Calculated properties

Task: estimate the ωB97M-V/SMD//B3LYP-D4 result for the cleavage of the Si–Si bond in the Si cluster model SiH₂(SiH₃)-SiH₃ by HCl in water (3 more waters included explicitly, 1 mol dm⁻³ etchant with its components already associated, proceeds directly with no adduct) (remark: this method missed its lab check).
Answer: gas-phase electronic energy term in the Gibbs free energy barrier ΔG‡ at 25 °C 86.7 kJ/mol, continuum solvation contribution to ΔG‡ at 25 °C 11.0 kJ/mol, ZPE contribution to ΔG‡ at 25 °C -9.4 kJ/mol, thermal enthalpy contribution to the Gibbs free energy of activation at 25 °C 7.6 kJ/mol and entropy term (-TΔS) of the free energy barrier at 25 °C 30.5 kJ/mol

Task: estimate the ωB97M-V/SMD//B3LYP-D4 result for the aqueous cleavage of the Ga-N bond of [Ga(OH)3-NH2]⁻ (a cluster model of GaN in an alkali) by water (hydrolytic cleavage in neat water with 3 additional explicit waters) (remark: this method missed its lab check; the metal has fewer neighbors than in many solids, so may react far more easily than its film; the metal may hold too few waters; ωB97M-V's barriers on metals are below measured ones).
Answer: gas-phase electronic energy term in the Gibbs free energy barrier ΔG‡ at 25 °C 3.4 kJ/mol, continuum solvation contribution to ΔG‡ at 25 °C 13.4 kJ/mol, ZPE contribution to ΔG‡ at 25 °C -7.6 kJ/mol, thermal enthalpy contribution to the Gibbs free energy of activation at 25 °C 2.3 kJ/mol and entropy term (-TΔS) of the free energy barrier at 25 °C -6.6 kJ/mol

Task: estimate the ωB97M-V/SMD//B3LYP-D4 result for the aqueous cleavage of the Si-H bond of Si(OSiH3)3-H (a cluster model of silicon's native oxide) by HF with H3O⁺ (explicit solvation by 3 extra waters, 1 molar etchant in preassociated form, associative channel) (remark: this method missed its lab check).
Answer: gas-phase electronic energy term in the Gibbs free energy barrier ΔG‡ at 25 °C 23.5 kJ/mol, continuum solvation contribution to ΔG‡ at 25 °C 0.8 kJ/mol, ZPE contribution to ΔG‡ at 25 °C 11.7 kJ/mol, thermal enthalpy contribution to the Gibbs free energy of activation at 25 °C -1.9 kJ/mol and entropy term (-TΔS) of the free energy barrier at 25 °C 63.2 kJ/mol

Task: estimate the ωB97M-V/SMD//B3LYP-D4 result for the Si–N bond-breaking reaction between OH⁻ and a cluster mimicking silicon nitride (Si(OH)₃-NHSiF₃) under aqueous conditions (associative pathway, 3 additional explicit waters, etchant concentration 1 mol/L) (remark: this method missed its lab check; a lower path may exist; ωB97M-V's Si-N barriers are far below those from measured etch rates).
Answer: gas-phase electronic energy term in the Gibbs free energy barrier ΔG‡ at 25 °C 131.4 kJ/mol, continuum solvation contribution to ΔG‡ at 25 °C -57.2 kJ/mol, ZPE contribution to ΔG‡ at 25 °C -2.0 kJ/mol, thermal enthalpy contribution to the Gibbs free energy of activation at 25 °C -3.5 kJ/mol and entropy term (-TΔS) of the free energy barrier at 25 °C 9.7 kJ/mol

Task: estimate the ωB97M-V/SMD//B3LYP-D4 result for the aqueous cleavage of the As-O bond of As(OH)2-OAs(OH)2 (a cluster model of the native oxide of a III-V compound of As) by H2O2 (keeping its O-O bond) (microsolvated by 3 additional H2O, c(etchant) = 1 mol/L, direct path without an adduct) (remark: this method missed its lab check; a lower path may exist).
Answer: gas-phase electronic energy term in the Gibbs free energy barrier ΔG‡ at 25 °C 2.5 kJ/mol, continuum solvation contribution to ΔG‡ at 25 °C 41.5 kJ/mol, ZPE contribution to ΔG‡ at 25 °C -6.5 kJ/mol, thermal enthalpy contribution to the Gibbs free energy of activation at 25 °C 0.5 kJ/mol and entropy term (-TΔS) of the free energy barrier at 25 °C 50.5 kJ/mol

Task: estimate the ωB97M-V/SMD//B3LYP-D4 result for the aqueous oxidation of the Si-B bond of Si(OH)3-BH3⁻ (a cluster model of boron-doped silicon) by H2O2 (3 additional explicit water molecules, 1 M etchant, single-step oxidation) (remark: this method missed its lab check; B3LYP-D4 and ωB97M-V disagree, so the saddle may be misplaced; probably too high, as this functional overestimates saddles with a long O-O bond).
Answer: gas-phase electronic energy term in the Gibbs free energy barrier ΔG‡ at 25 °C -35.6 kJ/mol, continuum solvation contribution to ΔG‡ at 25 °C 118.3 kJ/mol, ZPE contribution to ΔG‡ at 25 °C 6.3 kJ/mol, thermal enthalpy contribution to the Gibbs free energy of activation at 25 °C -2.8 kJ/mol and entropy term (-TΔS) of the free energy barrier at 25 °C 57.0 kJ/mol

Q: What does ωB97M-V/SMD//B3LYP-D4 give for the Ti(OH)₃-NHTi(OH)₃ + HF₂⁻ reaction in water (Ti–N cleavage, cluster model of an oxidized Ti nitride surface) (3 additional explicit waters, etchant concentration 1 mol/L, via initial coordination of the entering group to the metal) (remark: this method missed its lab check; the metal has fewer neighbors than in many solids, so may react far more easily than its film; the metal may hold too few waters; ωB97M-V's barriers on metals are below measured ones; forms with a further bridge, which can be much lower, were left out)?
A: The gas-phase electronic energy term in the Gibbs free energy barrier ΔG‡ at 25 °C is -26.1 kJ/mol, the continuum solvation contribution to ΔG‡ at 25 °C is 75.9 kJ/mol, the ZPE contribution to ΔG‡ at 25 °C is -9.7 kJ/mol, the thermal enthalpy contribution to the Gibbs free energy of activation at 25 °C is 0.1 kJ/mol and the entropy term (-TΔS) of the free energy barrier at 25 °C is -1.8 kJ/mol.

Task: estimate the ωB97M-V/SMD//B3LYP-D4 result for the F⁻-assisted reaction Si(OSiH₃)F₂-OSiH₃ + H2O (aq, Si-O cleavage, SiO₂ cluster model) (associative pathway, 3 additional explicit waters, etchant concentration 1 mol/L) (remark: this method missed its lab check).
Answer: gas-phase electronic energy term in the Gibbs free energy barrier ΔG‡ at 25 °C -65.7 kJ/mol, continuum solvation contribution to ΔG‡ at 25 °C 34.1 kJ/mol, ZPE contribution to ΔG‡ at 25 °C 11.0 kJ/mol, thermal enthalpy contribution to the Gibbs free energy of activation at 25 °C -2.8 kJ/mol and entropy term (-TΔS) of the free energy barrier at 25 °C 64.7 kJ/mol

Q: What does ωB97M-V/SMD//B3LYP-D4 give for the aqueous cleavage of the Ge-Ge bond of Ge(OGeH3)3-GeH3 (a cluster model of germanium under its native oxide) by water (pure water, 3 explicit water molecules added, via the associative pathway) (remark: this method missed its lab check; ωB97M-V's barriers for Ge and SiGe are far above those from measured etch rates)?
A: The gas-phase electronic energy term in the Gibbs free energy barrier ΔG‡ at 25 °C is 135.2 kJ/mol, the continuum solvation contribution to ΔG‡ at 25 °C is -35.6 kJ/mol, the ZPE contribution to ΔG‡ at 25 °C is 4.1 kJ/mol, the thermal enthalpy contribution to the Gibbs free energy of activation at 25 °C is -4.2 kJ/mol and the entropy term (-TΔS) of the free energy barrier at 25 °C is 55.9 kJ/mol.

Task: estimate the ωB97M-V/SMD//B3LYP-D4 result for Si–N bond rupture upon H₃PO₄ attack on the silicon nitride model compound Si(NH₂)₂F-NH₂ in aqueous media (associative pathway, 3 additional explicit waters, etchant concentration 1 mol/L) (remark: this method missed its lab check; ωB97M-V's Si-N barriers are far below those from measured etch rates).
Answer: gas-phase electronic energy term in the Gibbs free energy barrier ΔG‡ at 25 °C -44.3 kJ/mol, continuum solvation contribution to ΔG‡ at 25 °C 102.4 kJ/mol, ZPE contribution to ΔG‡ at 25 °C -11.6 kJ/mol, thermal enthalpy contribution to the Gibbs free energy of activation at 25 °C 3.9 kJ/mol and entropy term (-TΔS) of the free energy barrier at 25 °C -9.0 kJ/mol

Task: estimate the ωB97M-V/SMD//B3LYP-D4 result for the aqueous cleavage of the Si-O bond of Si(OH)3-OSi(OH)3 (a cluster model of SiO2) by water (4 further explicit waters, in pure water, associative path) (remark: this method missed its lab check).
Answer: gas-phase electronic energy term in the Gibbs free energy barrier ΔG‡ at 25 °C -9.4 kJ/mol, continuum solvation contribution to ΔG‡ at 25 °C 2.7 kJ/mol, ZPE contribution to ΔG‡ at 25 °C 22.2 kJ/mol, thermal enthalpy contribution to the Gibbs free energy of activation at 25 °C -9.5 kJ/mol and entropy term (-TΔS) of the free energy barrier at 25 °C 72.1 kJ/mol

Task: estimate the ωB97M-V/SMD//B3LYP-D4 result for Si–N bond cleavage by F⁻ in the silicon nitride cluster model Si(OH)₃-NH₂ in aqueous solution (associative pathway, 3 additional explicit waters, etchant concentration 1 mol/L) (remark: this method missed its lab check; ωB97M-V's Si-N barriers are far below those from measured etch rates).
Answer: gas-phase electronic energy term in the Gibbs free energy barrier ΔG‡ at 25 °C -101.5 kJ/mol, continuum solvation contribution to ΔG‡ at 25 °C 70.8 kJ/mol, ZPE contribution to ΔG‡ at 25 °C 13.8 kJ/mol, thermal enthalpy contribution to the Gibbs free energy of activation at 25 °C -9.3 kJ/mol and entropy term (-TΔS) of the free energy barrier at 25 °C 72.1 kJ/mol